Computed values

At the r2SCAN level, a C substitutional on O in ferroelectric orthorhombic HfO₂ (O site with Hf coordination number 4 and average bond distance 2.18 Å, supercell moment 0 μB for charge +6, 1 μB for charge +5, metastable atomic arrangement for charge +6) (remark: it has rearranged away from the named sites; one charge is never the lowest (negative U); an unsure charge correction; the carrier changes its orbital on the way; a lower structure may be missing; such barriers missed their lab check, and real ones can be far lower) shows a Marcus capture barrier (hole capture at charge +5) of 0.09 eV. At the r2SCAN level, Al on Si's site next to interstitial Fe in diamond cubic Si (space group Fd-3m) (net spin 4 μB at charge +1 and 3 μB at charge 0) (remark: one charge would lose its carrier to a band; the carrier changes its orbital on the way; such barriers missed their lab check, and real ones can be far lower) shows a Marcus capture barrier (electron capture at charge +1) of 1.53 eV, a classical capture barrier from the configuration-coordinate curves (hole capture at charge 0) of 0.03 eV and a Marcus capture barrier (hole capture at charge 0) of 0.03 eV. At the HISS level, a F substitutional on C in β-SiC (net magnetization 1 μB (q = +2), 0 μB (q = +1)) (remark: other motions may carry the capture; one vibration describes it poorly; such barriers missed their lab check, and real ones can be far lower) shows a Marcus capture barrier (electron capture at charge +2) of 0.03 eV. At the r2SCAN level, a pair made of H at an interstitial site and a N self-interstitial in wurtzite GaN (net magnetization 0 μB (q = +2), 1 μB (q = +1)) (remark: a lower electronic state was found; the pair isn't bound at some charges; one charge would lose its carrier to a band; such barriers missed their lab check, and real ones can be far lower) shows a Marcus capture barrier (electron capture at charge +2) of 1.81 eV, a classical capture barrier from the configuration-coordinate curves (hole capture at charge +1) of 0.41 eV and a Marcus capture barrier (hole capture at charge +1) of 0.40 eV.